According to DFT-PBEsol, a V_Rh^0 center (site 2 of 3) in tetragonal Pt2Rh5 [No. 139] (35-atom simulation cell) has a density of states within about 0.4 eV of the Fermi level of 1.384 states/eV per atom. At the DFT-PBEsol level, a Co_Mn^0 center in hexagonal Co3Mn [No. 187] (36-atom simulation cell) (remark: doubtful) shows a density of states within about 0.4 eV of the Fermi level of 1.296 states/eV per atom, a spin polarisation near the Fermi level of -1.76 %, a net spin moment of the cell of 27.15 μB and a largest spin moment on one atom of 1.516 μB. According to hybrid DFT (HSE06), a Cu_i^0 center in hexagonal ruthenium(III) bromide [No. 193] (24-atom simulation cell) (remark: doubtful: the run may have ended in a false, metastable or unconverged electronic or spin state) has a density of states within about 0.4 eV of the Fermi level of 0.209 states/eV per atom. According to HISS, a Si_In^0 center in hexagonal InZr4SiC2 [No. 187] (32-atom simulation cell) has a density of states within about 0.4 eV of the Fermi level of 0.283 states/eV per atom. According to rev-vdW-DF2, an As_P center (5-fold site) in orthorhombic molybdenum diphosphide [No. 36] (12.5% As-doped) has a density of states within about 0.4 eV of the Fermi level of 0.194 states/eV per atom. At the DFT (r2SCAN) level, a neutral N vacancy (next to 4 Hf and 2 Zr) in Hf2ZrNbN4 [P4/mmm] (32-atom cell) shows a density of states within about 0.4 eV of the Fermi level of 0.375 states/eV per atom. According to DFT-PBEsol, a C_i^0 center in monoclinic Zn5Au6Mg [No. 12] (24-atom simulation cell) has a density of states within about 0.4 eV of the Fermi level of 0.269 states/eV per atom. At the DFT-PBEsol level, a Sc_Nb center (4-fold site) in orthorhombic pentaniobium trisilicide [No. 69] (1/20 substitution) shows a density of states within about 0.4 eV of the Fermi level of 0.385 states/eV per atom.